amorphous mixed oxide of indium, gallium and zinc in the atomic proportions 2:1:2, O atom (bonded to 1 In, 1 Ga and 1 Zn; 3.43 Å from the defect) at interstitial H (charge -1; as H on metal; nearest metals In at 1.8 Å, In at 2.2 Å, Ga at 2.7 Å, Zn at 2.8 Å and Ga at 2.9 Å) by HSE06 on r2SCAN geometries (remark: such values missed their lab check; a learned potential made the glass; usually not the lowest form at this charge) => oxygen-17 quadrupolar coupling C_Q 3.81 MHz
Ta4Pd3Te16 (tantalum palladium telluride) in C2/m, monoclinic, r²SCAN geometry, b < c < a setting by r2SCAN (remark: without dispersion, so weakly bound layers or chains may lie too far apart) => resistivity-mean free path product ρλ in the constant-λ approximation (from the orientationally averaged conductivity) 50.6 ×10⁻¹⁶ Ω m²
hydroxylated hexagonal La2O3(0001), with 10.0 OH per nm², band of the antisymmetric La-O stretch of O bonded to Hf and three La (mixed with the Hf-O stretch of OH bonded to Hf and two La; skeletal bend at La bonded to eight O; one mode per cell) at the reacting site after the step O-H* + HfCl4 → O-HfCl3* + HCl, 1.2 nm² cell by r2SCAN+rVV10 (remark: one of several forms of this termination; the product may have lower forms) => average length of the stretching bonds 2.491 angstrom, Cartesian interatomic force constant along the bond 1.0 eV/Å², contribution of the assigned motion to the band 28 %
zirconium (Zr) in P63/mmc, hexagonal, (10-10) slab, relaxed 1×1 slab, 16.9 Å thick, cleaved across a 1.87 Å interlayer gap by r2SCAN (remark: r2SCAN probably overstates the clean faces' magnetism) => E_vac − EF 3.73 eV [lab value: Zr (phase not stated): work function 4.12 eV (Richardson value, thermionic emission)]
zinc-blende GaAs in F-43m, Zn on Ga's site next to a vacancy of As, net spin 0 μB at charge 0 and 1 μB at charge -1, in a metastable form at charge 0 by DD-r2SCAN (remark: one charge is never the lowest (negative U); other motions may carry the capture; such barriers missed their lab check, and real ones can be far lower) => Marcus barrier height for hole trapping at the defect with charge -1 0.20 eV
β-Ga2O3 in C2/m, Na on Ga's site, octahedral Ga site, neutral, 1e20 defects/cm³, 300 K, relaxation-time approximation by r2SCAN + T-matrix and Boltzmann transport (remark: this method missed its lab check; rough, as an atom is too loosely held to be harmonic) => upper cutoff frequency for 50% of the cumulative phonon thermal conductivity 2.6 THz, Λph at 50% cumulative κph 26 nm
amorphous mixed oxide of indium, gallium and zinc in the atomic proportions 2:1:1, Zn atom (bonded to 4 O at 1.92 to 2.10 Å), undefected host, quenched structure no. 8 by r2SCAN with semicore states (remark: such values missed their lab check; a learned potential made the glass) => ⁶⁷Zn NQCC (C_Q) 27.5 MHz
titanium disilicide (TiSi2) in Cmcm, orthorhombic, unsupported Ø 0.45 nm nanowire with [001] axial orientation, made, wire stoichiometry TiSi3, 4 atoms in the 1D unit cell, temperature 300 K, axial current flow by RPBE on rescaled r2SCAN geometries (remark: not checked against measurements; partly reconstructed from the ideal cut) => ballistic conductance Gb with EF shifted by -0.2 eV 1.98 G₀, ballistic conductance Gb with EF shifted by -0.1 eV 2.16 G₀, ballistic conductance Gb with EF shifted by +0.1 eV 1.44 G₀, ballistic conductance Gb with EF shifted by +0.2 eV 2.75 G₀
AbbA/CaaC/BccB/CbbC-stacked 4-layer GaS, site order: bottom to top, uppercase = anion by LDA (remark: not checked against measurements) => energy of the valence band top measured from the vacuum level above -5.792 eV, conduction band edge with respect to the vacuum level above the slab -4.191 eV
bare Pt(111) surface, reaction AlMe2(OiPr) → AlMe(OiPr)* + Me* (dissociative adsorption), 1.07 nm² surface cell by rev-vdW-DF2//r2SCAN+rVV10 (remark: not checked against measurements; its electronic state is in doubt) => E_rxn (product vs. separated reactants) -2.74 eV
Ir in place of one Al atom in the top plane of the Al/Ir-terminated IrAl(110) surface by r2SCAN+rVV10 on rescaled rev-vdW-DF2 geometries (remark: the same calculation in rev-vdW-DF2 missed its lab check on pure metals) => substitution energy E_sub (Ir on the Al site, elemental solid reference states) 3.21 eV, segregation energy ΔE_seg referenced to a like site 4.4 Å beneath the surface (negative values favour this site) -1.20 eV
rhombohedral yttrium oxyfluoride in R-3m, rhombohedral, Br_F defect by HSE06 (remark: the carriers may be the host's own; a charge may not be stable; the host's gap may be too narrow) => E(2+/0) - E_VBM 1.06 eV, E_CBM - E(2+/0) 5.58 eV